Simulation summary

Compound  Symmetry  System  Theory  Remark  Result
YRuGa3  Pm-3m  Zn substituting for Ga (10-fold site), 1 in 18  HISS  -  N(E) within ~0.4 eV of EF 0.322 states/eV per atom
cubic TiAu3NaTe4  P-43m  Te-site As, 1/16 substitution  r2SCAN  -  ΔE_sub 0.70 eV
Sn2GeSi  P-3m1  (10-10) surface, 3.7 Å film, hydrogen-capped  MACE-MPA-0 (machine-learned potential)  -  excess energy per unit surface area vs. the bulk and free H2 molecules 0.150 J/m²
Hg5S3Se2  C2  (100) surface, 4.7 Å film  WC  -  E_vac − E_CBM 3.54 eV
triclinic InTlAs2P4Se12  P1  -  r2SCAN  -  formation enthalpy -0.19 eV per atom
orthorhombic NiNbTa  Fddd  -  PBEsol  -  N(E) within ~0.4 eV of EF 1.038 states/eV per atom
monoclinic ZnSrC2N4  P21/m  N-site S (site 2 of 3), 1/16 substitution  HSE06  -  calculated largest spacing between adjacent energy levels near the Fermi level 1.935 eV; calculated ε(lowest unoccupied) − ε(highest occupied) 1.935 eV; M_tot per cell 1 μ_B; largest local magnetic moment (spin contribution) 0.178 μ_B
rhombohedral Ni2TiHfSi2(11-20) surface  R3m  7.9 Å thick film  MACE-MPA-0 (machine-learned potential)  -  surface energy per unit area 2.05 J/m²
WAlO4  Cmmm  Mo substituting for W, 1 in 4  WC  doubtful: the cell's symmetry or starting geometry may have kept it from a lower structure  N(E) within ~0.4 eV of EF 0.215 states/eV per atom
monoclinic CrMo2HfN4  Pm  neutral vacant Hf site (site 2 of 2), supercell of 32 atoms  r2SCAN  -  average nearest-neighbor outward relaxation at the defect site 0.037 Å; maximum atomic displacement in the host lattice 0.265 Å
monoclinic MnKCl3  P21/m  -  LDA  not the ground state  calculated largest spacing between adjacent energy levels near the Fermi level 1.957 eV; calculated ε(lowest unoccupied) − ε(highest occupied) 1.957 eV
Zr8Sn  I4/mmm  (110) surface, 20.4 Å film  r2SCAN  -  avg. NN distance rNN 3.110 Å; slab thickness between the outermost nuclei 18.16 Å; separation of the closest pair of atoms 3.043 Å
tetragonal Ru3NbTi2  P4/mmm  -  BEEF-vdW  doubtful: it includes the strain energy of another functional's geometry  formation enthalpy -0.58 eV per atom
hexagonal Zr8Sc(10-10) surface  P6/mmm  14.9 Å thick film  HSE06  -  N(E) within ~0.2 eV of EF 0.871 states/eV per atom
tetragonal Ga2NiRhLa(100) surface  P4/nmm  8.5 Å thick film  LDA  -  work function Φ 4.09 eV
triclinic Pb7S2Se2Te3  P-1  -  HSE06  -  unit-cell edge length a 4.410 Å; b lattice parameter 9.960 Å; c-axis length 10.83 Å; theoretical density 7.929 g/cm3; avg. NN distance rNN 3.048 Å; separation of the closest pair of atoms 2.983 Å
tetragonal GaRh2CaGe(100) surface  I4mm  6.2 Å thick film  HSE06  -  calculated VBM–CBM gap 0.00 eV
hexagonal Al5Ba3  P63/mmc  Al-site Ga (3-fold site), 1/20 substitution  r2SCAN  -  ΔE_sub -0.50 eV
tetragonal Al3Y5C4  P4/mbm  C-site B (next to 2 Al), 6.25% B-doped  HSE06  -  N(E) within ~0.4 eV of EF 0.214 states/eV per atom
Fe4ZnGa  C2/m  (010) surface, 8.1 Å film  r2SCAN  -  work function Φ 4.70 eV
orthorhombic Rh4SmLaSi4  Cmmm  -  MACE-MPA-0 (machine-learned potential)  -  volume 17.4 A^3/atom
ZnN6  C2  Bi substituting for Zn, 1 in 6  HSE06  doubtful  calculated largest spacing between adjacent energy levels near the Fermi level 1.832 eV
orthorhombic ZrSbSe(100) surface  Immm  5.6 Å thick film  LDA  doubtful  N(E) within ~0.2 eV of EF 0.432 states/eV per atom
tetragonal TiZr4C5  I4/mmm  -  PET-OMat-S (machine-learned potential)  -  volume 12.6 A^3/atom